Computed values

Task: estimate the PBEsol result for kiddcreekite WSnCu<sub>6</sub>S<sub>8</sub>.
Answer: compression modulus 67 GPa

Q: What does r2SCAN give for Sn5GeSi3C (Cm) (-4.5% biaxial strain in the (001) plane)?
A: The frequency of the lowest Γ-point optical mode (negative values denote imaginary frequencies) is 49.12 cm-1.

Task: estimate the rVV10 result for Ir2PtCuAl4 (C222).
Answer: volume per atom 14.4 Å³ per atom

Task: estimate the SevenNet-l3i5 (machine-learned potential) result for rhombohedral ordered YTe<sub>0.5</sub>S<sub>0.5</sub> (R-3m, no. 166) (remark: without LO-TO splitting).
Answer: highest-frequency Γ mode without LO–TO splitting 277 cm-1

Q: What does r2SCAN give for tetragonal AlIn<sub>2</sub>Zr<sub>3</sub> (P4/mmm, no. 123)?
A: The ΔE<sub>f</sub> is -0.46 eV atom⁻¹.

Q: What does WC give for Pb2CaS3 (P-3m1)?
A: The hole effective mass m<sub>h</sub>* harmonically averaged over directions is 0.254 m0.

Task: estimate the GFN1-xTB (tight binding) result for orthorhombic Al<sub>2</sub>GaBAs<sub>4</sub> (Pmm2, no. 25).
Answer: frequency of the lowest Γ-point optical mode (negative values denote imaginary frequencies) 41.18 cm-1

Task: estimate the PBEsol result for tetragonal Zn<sub>2</sub>PtBaSi (I4mm, no. 107) (remark: without LO-TO splitting).
Answer: highest-frequency Γ mode without LO–TO splitting 309 cm-1

Task: estimate the PBEsol result for TiPtNiZn (I-4m2) (-2.25% uniaxial strain along [100]) (remark: without LO-TO splitting).
Answer: highest-frequency Γ mode without LO–TO splitting 284 cm-1

Q: What does r2SCAN+D3(BJ) give for 15R-carborundum (under biaxial strain of -0.8% in the (11-20) plane)?
A: The strain energy per atom is 2.417 meV atom⁻¹ and the average in-plane stress (tensile positive) is -4.779 GPa.

Task: estimate the HSE06 result for monoclinic SnCu<sub>2</sub>Na<sub>2</sub>Te<sub>4</sub> (C2/m, no. 12).
Answer: calculated band gap E<sub>g</sub> 0.00 eV

Q: What does r2SCAN give for tetragonal ZrCu<sub>4</sub>S<sub>4</sub> (I-42m, no. 121) (under biaxial strain of +0.8% in the (110) plane) (remark: without LO-TO splitting)?
A: The highest-frequency Γ mode without LO–TO splitting is 422 cm-1.

Q: What does MACE-MPA-0 (machine-learned potential) give for tetragonal ordered Cd<sub>0.4</sub>Zn<sub>0.6</sub>Te (I-4m2, no. 119)?
A: The ΔE<sub>f</sub> is -0.48 eV atom⁻¹.

Q: What does PBEsol give for FePd3 (I4/mmm)?
A: The frequency of the lowest Γ-point optical mode (negative values denote imaginary frequencies) is 146.0 cm-1.

Q: What does r2SCAN give for hexagonal tungsten mononitride (WN) (P6<sub>3</sub>mc, no. 186) (remark: without LO-TO splitting)?
A: The highest-frequency Γ mode without LO–TO splitting is 640 cm-1.

Task: estimate the HSE06 result for SrY2Al9 (R-3m).
Answer: calculated band gap E<sub>g</sub> 0.00 eV